First-principles data

clean Ge(111) 2×2 surface with Ge adatoms, reaction PH3(g) → PH2* + H* (dissociative adsorption; PH2 goes to the Ge rest atom and H to the Ge adatom) at an adatom and the nearest rest atom (bare Ge and bare Ge), 1.66 nm² supercell; r²SCAN+rVV10; R(P-Ge) in the transition-state geometry, new bond 2.42 Å; R(H-Ge) in the transition-state geometry, new bond 1.84 Å; TS bond length of the P–H bond that is cleaved 1.71 Å; lower bound on ν_imag at the transition state 528 cm-1